First-principles data

ωB97M-V/SMD//B3LYP-D4 with no outer waters and a literature proton hydration energy predicts that the aqueous half-reaction [CrF4(H2O)2]⁻ + e⁻ ⇌ [CrF4]²⁻ + 2 H2O (remark: this method missed its lab check; the method's mean absolute error on like measurements is 0.49 V) has a standard reduction potential vs. SHE of -1.10 V.

r2SCAN-D4//ωB97X-D3(BJ) predicts that the formation of the TeCl⁺/H⁻ ion pair in electron collisions with free TeHCl molecules (remark: not checked against measurements) has an E$_{th}$ (thermochemical, 0 K) of 10.62 eV.

optB88-vdW//rev-vdW-DF2 gives the reaction MoF2* → MoF* + F* on Si-terminated Mo3Si(110) (remark: this method puts whole depositions too far uphill) a surface reaction energy ΔE, each adsorbate in its own cell of -0.49 eV.

rev-vdW-DF2 gives Rh(CH$_{2}$CHCH$_{2}$)(CO)$_{2}$ on Si-terminated RhSi(011) (MnP prototype, axes b < a < c) a ΔE$_{ZPE}$ upon adsorption of 0.03 eV, a net atoms-in-molecules (AIM) charge of the adsorbate of -1.13 e, a work function shift on adsorption at 1 adsorbate per 1.58 nm² of 0.00 eV and an upper end of the adsorbate's harmonic vibrational spectrum of 3142 cm^-1.

GGA-PBEsol gives W(N) Σ3 (111)/[1$\bar{1}$0] symmetric tilt grain boundary, bcc W host with N at the boundary (1 solute atom per 0.70 nm²) (remark: only its sign in r2SCAN was checked against measurements) a solute-induced change in the work of separation per solute atom in the Rice-Wang model, solute staying where cleavage leaves it (negative = embrittling) of 0.30 eV.

PBEsol + Boltzmann transport with electron-phonon scattering gives LiPd (P-6m2) (remark: the same calculation in r2SCAN missed its lab check on Hall coefficients for a constant mean free path; so anisotropic that a polycrystal's value can lie far from the mean) an ordinary Hall coefficient R$_{0}$ at 295 K in a weak field parallel to a (negative for electron-like carriers) of -1.48 ×10⁻¹⁰ m³/C, an ordinary Hall coefficient R$_{0}$ in the low-field limit (T = 295 K, H ∥ c, negative for electrons) of -0.318 ×10⁻¹⁰ m³/C, a direction-averaged ordinary low-field Hall coefficient R$_{H}$ at 295 K (negative for electrons) of -1.10 ×10⁻¹⁰ m³/C and a Hall mobility μ$_{H}$ limited by electron-phonon scattering (T = 295 K, from orientationally averaged quantities) of 31 cm2/V·s.

a collision-limit estimate on r2SCAN-D4//PBE0-D3(BJ) predicts that the gas-phase reaction Zr(NMe2)3(NEt2) → Zr(NMe2)3 + NEt2 (remark: not checked against measurements) has a log10 of an upper bound on the high-pressure rate constant in s⁻¹ at 200 °C of -17.7, a log10 of an upper bound on the high-pressure rate constant in s⁻¹ at 300 °C of -11.2 and a log10 of an upper bound on the high-pressure rate constant in s⁻¹ at 400 °C of -6.6.

GGA-PBEsol gives S impurity in the Σ17 (410)/[001] symmetrical tilt grain boundary of fcc Cu (1 solute atom per 0.79 nm²) (remark: the same calculation in r2SCAN missed its lab check) a ΔE$_{seg}$ for the most stable segregation site, bulk Cu substitutional reference (negative = attractive) of -0.94 eV.

harmonic transition-state theory on rev-vdW-DF2 predicts that H$_{2}$ dissociation (H$_{2}$* → 2 H*) on Ir(111) with 2.9 preadsorbed CH$_{2}$CHCH$_{2}$ per nm² (lateral cell area: 1.03 nm²) (remark: this method missed its lab check on clean surfaces' barriers; the saddle is mainly another motion than the bond's breaking) has a log10(k$_{f}$/s⁻¹) at 200 °C of 11.4, a log10(k$_{f}$/s⁻¹) at 300 °C of 11.7, a log10(k$_{f}$/s⁻¹) at 400 °C of 11.8, a log₁₀(k_−1/s⁻¹), reverse step, per site with θ = 1 for each reacting adsorbate, T = 300 °C of 5.1 and a log10(reaction probability per collision from the gas) at 300 °C, site blocking by the layer ignored of -1.2.

LAK on r2SCAN geometries predicts that a Ga atom (bonded to 4 O; 3.78 Å from the defect) at interstitial H (charge -1; as H on metal; nearest metals Ga at 1.7 Å, In at 2.0 Å, In at 2.7 Å, Ga at 3.1 Å and Ga at 3.1 Å) in non-crystalline InGaZnO$_{4}$ formed by cooling at 270 kelvin per picosecond (remark: such values missed their lab check; a learned potential made the glass; usually not the lowest form at this charge; the sign means little, as η is near 1) has a NQCC C_Q for Ga-71 of 12.7 MHz.

rev-vdW-DF2 on r2SCAN+rVV10 geometries predicts that one Ar atom in a-Al$_{2}$SiO$_{5}$ (bottleneck geometry for a single cell: centre to nearest atom of the empty glass 1.58 Å, ring composition 4 Al, 2 Si and 6 O, shortest guest–glass separation Ar···O 2.51 Å) (remark: not checked against measurements; a learned potential made the glass; bonds of the glass change) has a permeation activation energy E$_{P}$ (maximum along the most favorable pathway through the glass, measured from the free gas) of 3.66 eV and an E$_{TS}$ − E$_{min}$ for diffusion (TS: highest point of the easiest path through the glass, min: lowest-energy site) of 3.42 eV.

ωB97M-V//ωB97X-D3(BJ) gives the formation of the WF$_{5}$⁺/Cl⁻ ion pair in electron collisions with free WF$_{5}$Cl molecules (remark: not checked against measurements) an E$_{th}$ (thermochemical, 0 K) of 8.70 eV.

HISS + transition-state theory with a kT/h prefactor gives oxygen vacancy (V_O) close to the interface between amorphous Al$_{2}$O$_{3}$ and amorphous InGaZn$_{4}$O$_{7}$ (2.6 Å into the amorphous InGaZn4O7 from interface 2, total charge +2, reaction: H in the O vacancy + H on a nearby anion → the vacancy + H2) (remark: one path at one site in one model; not checked against measurements) a log10 of the backward rate constant in s⁻¹, including ZPE correction, at 125 °C of 7.5 and a log10 of the backward rate constant in s⁻¹, including ZPE correction, at 400 °C of 9.9.

RPBE + defect scattering theory predicts that a beryllium substitutional (BeAl) in Al (aluminium) (#225) has a residual resistivity increase per at.% of defects, dilute limit of 0.161 μΩ cm per at.%.

r2SCAN+rVV10//rev-vdW-DF2 gives scission of CH$_{3}$NCH$_{2}$* into CH$_{3}$NCH* and H* on the (011) face of IrSi terminated by Si (axes b < a < c) (remark: not checked against measurements) a surface reaction energy ΔE, each adsorbate in its own cell of -0.41 eV.

harmonic transition-state theory on rev-vdW-DF2 predicts that the reaction CoCp2* → Co(cyclo[CCHCHCHCH])(Cp)* + H* on Co/Si-terminated CoSi(100) precovered with 20.5 Co per nm² (1.56 nm² cell) (remark: this method missed its lab check on clean surfaces' barriers; may be too fast, as any rise to the separated fragments isn't counted) has a base-10 logarithm of the reactive sticking coefficient at 300 °C of 0.0.

r2SCAN-D4/SMD//B3LYP-D4 predicts that the aqueous cleavage of the Si-N bond of Si(NH2)3-N(SiH3)2 (a cluster model of silicon nitride) by water (helped by NH4⁺) (plus 3 explicit H2O, etchant conc. 1 M, proceeding associatively on a path other than the lowest found) (remark: this method missed its lab check; ωB97M-V's Si-N barriers are far below those from measured etch rates) has an effective activation Gibbs energy at 25 °C (maximum rise above the lowest preceding minimum, reactants included) of 86.3 kJ mol⁻¹.

PBEsol on rescaled r2SCAN geometries gives Cl trapped at a vacancy in Rh (Fm-3m) (Cl next to 12 Rh) (remark: not checked against measurements; the small cell strains the interstitial, raising its energy) an E$_{b}$ of interstitial Cl to the vacancy (no ZPE, E$_{b}$ > 0 for attraction) of 4.60 eV and an energy released when the vacancy captures an interstitial Cl atom (positive if exothermic, with r²SCAN zero-point correction) of 4.66 eV.

PBE0-D3(BJ) predicts that gaseous Cu(hfac)(vtms) (hfac: hexafluoroacetylacetonate, vtms: vinyltrimethylsilane, SiC5H12) has a shortest bond length from the central Cu to a ligand C atom of 1.976 Å, a d$_{max}$(Cu-C), central Cu to ligand C of 1.982 Å, a Cu–O distance, centre to ligand of 1.941 Å, a partial charge on the central Cu from intrinsic atomic orbitals of 0.91 e and a Bader charge of the central Cu atom of 0.77 e.

B2GP-PLYP-D3(BJ)//ωB97X-D3(BJ) predicts that dissociative electron attachment to gas-phase TaH$_{3}$ yielding H⁻ and TaH$_{2}$ (remark: not checked against measurements; a ground state's spin is unsure) has an E$_{th}$ (thermochemical, 0 K) of 2.65 eV.

r²SCAN gives an O atom (bonded to 2 In and 2 Zn; 3.77 Å from the defect) at an O vacancy (charge +2; the missing O was bonded to 1 In and 3 Zn; nearest metals Zn at 1.9 Å, In at 2.6 Å, Zn at 2.7 Å, Zn at 2.7 Å and Zn at 3.1 Å) in amorphous indium zinc oxide with an atomic In:Zn ratio of 1:3 (remark: not checked against measurements; a learned potential made the glass; without the cell's charged background, about 0.2 eV higher per unit of positive charge; with the core hole its sign may differ) an initial-state ΔBE(O 1s) vs. the O mean in the defect-free film of 0.38 eV and an initial-state contribution to the O 1s binding energy shift, referenced to the same atom with no defect present of -0.07 eV.

harmonic transition-state theory on RPBE//rev-vdW-DF2 predicts that CH$_{3}$NH(ads) → CH$_{2}$NH(ads) + H(ads) on NiSi(010) (Ni/Si termination, b < a < c) (remark: the barrier may be too low, as DFT didn't follow the whole path) has a log10(k$_{f}$/s⁻¹) at 200 °C of 5.3, a log10(k$_{f}$/s⁻¹) at 300 °C of 6.6, a log10(k$_{f}$/s⁻¹) at 400 °C of 7.6 and a log₁₀(k_−1/s⁻¹), reverse step, per site with θ = 1 for each reacting adsorbate, T = 300 °C of 4.6.

r²SCAN gives Pt$_{2}$NiGe (#69) (r2SCAN-relaxed structure, a < b < c) a ρλ along the a axis at constant λ of 52.8 ×10⁻¹⁶ Ω m², a product of bulk resistivity and electron mean free path for current along b, with constant mean free path of 41.8 ×10⁻¹⁶ Ω m², a (ρ₀λ)_c, constant mean free path of 48.5 ×10⁻¹⁶ Ω m² and a resistivity × mean free path (constant MFP, based on direction-averaged conductivity) of 47.2 ×10⁻¹⁶ Ω m².

PBE0-D3(BJ)//ωB97X-D3(BJ) gives the formation of the AlH⁺/F⁻ ion pair in electron collisions with free AlHF molecules (remark: not checked against measurements) an E$_{th}$ (thermochemical, 0 K) of 10.17 eV.